Simulation summary

1. HfNiGe (P4/nmm): PBEsol+DMFT theoretical VBM–CBM gap 0.00 eV
2. Mg4Sn3Se5Te2 (R3m): r²SCAN length of lattice vector a 4.118 Å, lattice constant c 71.57 Å, volumetric mass density 5.230 g/cm3, avg. NN distance r_NN 2.880 Å
3. ZrTa2NiSi4 (Pmm2), pressurized to 3 GPa: r²SCAN theoretical VBM–CBM gap 0.00 eV
4. YPt2Ge2 (P4/nmm), pressurized to 3 GPa: r²SCAN (remark: doubtful: it relaxed to a cell whose proportions differ from the given one's by over 8%) density of states within about 0.2 eV of the Fermi energy 0.496 states/eV per atom